Simulation summary

Task: estimate the RPBE//rev-vdW-DF2 result for the splitting of surface-bound N2H4 into 2 surface-bound NH2 fragments on the (111) face of rhodium already carrying 3.0 PF3 per square nanometer (1.01 nm² of surface per periodic cell).
Answer: activation energy from the adsorbed reactant 0.51 eV, reverse barrier referenced to the products adsorbed separately 1.64 eV and transition-state energy relative to that on the clean surface, both referenced to the gas phase 0.03 eV

Task: estimate the r2SCAN+rVV10//rev-vdW-DF2 result for the reaction Mo(N(CH3)2)4* → Mo(N(CH3)2)3* + N(CH3)2* on Mo(321) precovered with 5.4 CH3 per nm² (1.67 nm² cell) (remark: the same calculation in rev-vdW-DF2 missed its lab check on clean surfaces' barriers; the layer rearranges into a higher form than its reference, and a lower one may exist; the search may have missed a lower arrangement of the layer).
Answer: activation energy from the adsorbed reactant 0.08 eV and E_a,app (from the gas-phase reactant) -2.48 eV